First-principles data

ordered In₀.₈₇₅Al₀.₁₂₅P₀.₃₇₅Sb₀.₆₂₅ in P3m1, under biaxial strain of +1.6% in the (0001) plane by DFT-PBEsol => lattice constant a 4.451 angstrom, unit-cell edge length c 28.66 angstrom, density 5.175 g/cm3, average nearest-neighbour interatomic distance 2.654 angstrom, smallest first-neighbour distance of antimony 2.767 angstrom, largest Sb–ligand distance in the first coordination shell 2.831 angstrom
InAlSb2 in P-4m2, -2.25% biaxial strain in the (001) plane, other dimensions held by DFT-PBE => strain energy per atom 10.62 meV/atom, ⟨σ_∥⟩ (tension positive) -2.415 GPa
NaCdP in P63mc by PET-MAD-S 1.6 (machine-learned potential) => Voigt–Reuss–Hill shear modulus 16.76 GPa, E_VRH 42.75 GPa, stiffness matrix element C11 97.48 GPa, stiffness matrix element C12 36.48 GPa, stiffness matrix element C13 5.61 GPa, stiffness matrix element C33 38.42 GPa
InCuGa₂O₄ in P6̄m2, +1.6% biaxial strain parallel to (101̄0), zero out-of-plane strain by DFT-PBEsol => average nearest-neighbour interatomic distance 1.990 angstrom, smallest first-neighbour distance of oxygen 1.866 angstrom, largest O–ligand distance in the first coordination shell 2.308 angstrom